Computed values

[PBE0-D3(BJ)/SMD//B3LYP-D4 with no outer waters] aqueous conversion of [SiO(H2SiO4)(H3SiO4)(OH)]²⁻ (tetrahedral, singlet, ligand bound by 2 O, protonated at O ×5) to [Si(H2SiO4)(H3SiO4)(OH)3]²⁻ (trigonal bipyramidal, singlet, ligand bound by 2 O, protonated at O ×5), balanced by liquid water; ligand, in any protonation state: silicate (remark: not checked against measurements): standard Gibbs energy change at 25 °C = 32.8 kJ/mol
[r²SCAN] C at an interstitial site near the interface between (112̄0)-oriented 4H-SiC and its SiO₂ overlayer, 0.9 Å into the amorphous SiO2 from interface 1, bonded to 1 C + 2 Si at charge +2, bonded to 1 C + 2 Si at charge -2, Fermi level at the VBM of 4H-SiC, against graphite (remark: one site in one model; its depth differs with its charge; not checked against measurements): formation energy (charge +2) = 3.83 eV
[PBEsol] polar orthorhombic (Pca21) Hf₀.₅Zr₀.₅O₂ with Ce on 6.25% of the cation sites, Hf₁₅Zr₁₅Ce₂O₆₄ SQS supercell, one configuration, matched to the polar phase's (111) plane at +1% biaxial strain, own lowest-energy orientation (remark: not checked against measurements): shortest edge of the pseudocubic cell = 5.086 Å, middle edge of the pseudocubic cell = 5.103 Å, longest edge of the pseudocubic cell = 5.280 Å
[r2SCAN+rVV10//rev-vdW-DF2] surface-bound CH₃C(CH₂)₂NH₂ on (001)-oriented, Mo/N-terminated beta-phase Mo₂N (remark: the same calculation in rev-vdW-DF2 missed its lab check): formation energy (against CH4(g), NH3(g) and H2(g)) = 1.59 eV
[r2SCAN with HSE06 band edges] anatase (TiO₂), Fe_{Ti} defect (remark: a charge may not be stable; this method missed its lab check on levels): zero phonon line (electron capture at charge 0) = 2.09 eV, relaxation energy (electron capture at charge 0) = 1.06 eV, mean phonon energy (electron capture at charge 0) = 74 meV, lower bound on the Huang Rhys factor (electron capture at charge 0) = 14.4, classical barrier to nonradiative capture (electron capture at charge 0) = 0.25 eV, emission width at 300 K (electron capture at charge 0) = 0.70 eV
[LC-ωPBE-D3(BJ)/SMD//B3LYP-D4] aqueous cleavage of the Si-O bond of Si(OCH3)2(CH2OC(O)(C(CH3)(=CH2)))-OCH3 by acid hydrolysis with H3O⁺, extra explicit waters: 3, etchant: 1 M, mechanism: associative (remark: this method missed its lab check; probably too high, as the hydronium must stay beside the bond): Gibbs energy barrier at 25 °C (largest rise from the reactants or any minimum reached first) = 67.0 kJ/mol, log10 of the Eyring rate per bond in s⁻¹ (25 °C, 1 mol/L of etchant) = 1.0
[BEEF-vdW on rescaled rev-vdW-DF2 geometries] Cl in place of one Si atom 4.4 Å below the Co/Si-terminated CoSi(100) surface (remark: the same calculation in rev-vdW-DF2 missed its lab check on pure metals; the clean slab may be magnetic; run without spin, though it may be magnetic): substitution energy (Cl taken from gaseous HCl minus ½ H2, Si returned to solid Si) = 5.22 eV
[r2SCAN+rVV10//PBE0-D3(BJ)] gas-phase reaction Ru(cymene)(chd) → Ru(chd) + cymene, chd: 1,3-cyclohexadiene, cymene: p-cymene (remark: not checked against measurements): reaction enthalpy at 298 K = 330.2 kJ/mol
[r2SCAN+rVV10] bare molybdenum(110), reaction MoO2(acac)2 → C10H13MoO6* + H* (by C-H scission; MoO2(acac)2 = bis(acetylacetonato)dioxomolybdenum) at a full inhibitor layer of butanethiol (bound by BuSH → C4H9S* + ½ H2; 5.9 per nm²), less one molecule per cell,, 1.54 nm² supercell (remark: not checked against measurements; a product has no bond to the surface, and might desorb): reaction energy (from the separated reactants to the adsorbed products) = -0.14 eV
[r2SCAN+rVV10] hydroxylated monoclinic HfO₂(1̄11) surface (2.3 terminal OH/nm², 2.3 bridging OH/nm²), C atom (bonded to 3 H and C; 1.9 Å above the adsorbate-free surface's top heavy atom) of intact adsorbed ZnEt2, at a coverage of 0.76/nm²: bond length C-H = 1.09 Å, bond length C-C = 1.53 Å
[rev-vdW-DF2 on r2SCAN+rVV10 geometries] one Ir atom on free-standing pristine hexagonal bilayer SiO2 (remark: the same calculation in r2SCAN+rVV10 missed its lab check): binding energy (at its deepest site, against the free atom, positive if bound) = 1.59 eV
[HSE06 ΔSCF] SiO2 on Si3N4, Si atom (bonded to 4 O at 1.58 to 1.75 Å; 2.6 Å from the defect's centre; 1.2 Å into the amorphous SiO2 from the interface) at an O vacancy (charge +2; 2.7 Å into the amorphous SiO2 from the interface) in a stack (remark: atoms' shifts narrowly missed their lab check; one small model of the interface; the frozen core made Si's shifts 12% too large in test molecules): core-level Si 2p binding-energy shift (relative to the same atom without the defect) = 1.95 eV
[r2SCAN+rVV10] Ga₀.₇₅Sc₀.₂₅N, layered hexagonal, buckling suppressed by constraint, La dopant on 16.7% of cation sites, zero pressure, one Ga₂₈Sc₁₂La₈N₄₈ SQS (remark: not checked against measurements): energy relative to the wurtzite phase = 216.2 meV per formula unit
[r2SCAN+rVV10] Sr-doped polar orthorhombic Hf₀.₅Zr₀.₅O₂ (Pca2₁) with Sr on 3.12% of cation sites and charge-compensating vacancies on 1.56% of O sites, coherently strained (001) film, +2% biaxial, disorder represented by one Zr₁₆Hf₁₅SrO₆₃ quasirandom cell, single ferroelectric domain, 1-axis long, 3-axis parallel to the fluorite-referenced polarization (remark: not checked against measurements): piezoelectric constant e33 = -2.10 C/m², piezoelectric constant e31 = -2.85 C/m², piezoelectric constant e32 = -2.06 C/m², piezoelectric constant e15 = -0.56 C/m², piezoelectric constant e24 = 0.42 C/m²
[HSE06] monoclinic ZrO₂, N_{O} defect, charge 0, spin 1/2, on the O site with 3 Zr at a mean 2.09 Å, about C1 symmetry, nucleus: Zr with 6 O at 2.04 to 2.27 Å and 1 N at 2.20 Å, 2.2 Å from the atom with the most spin (remark: this charge is never the stable one; the isotropic part lacks core polarization): axial ⁹¹Zr hyperfine coupling b (A∥ = a + 2b) = 0.56 MHz
[HSE06] C on O's site in a stack of monoclinic ZrO2(010) between TiN(001) electrodes with 5.5 more O per nm², 0.8 Å from the electrode's outer plane at interface 1, at a site bonded to 1 Ti + 2 Zr, 9.2×10¹³ per cm² (remark: one site in one model; the defect moves or rebonds away from this site; includes another atom's leaving its site): number of Bader electrons that the electrode gains from the defect = 0.78, Bader charge of the C atom = -0.41 e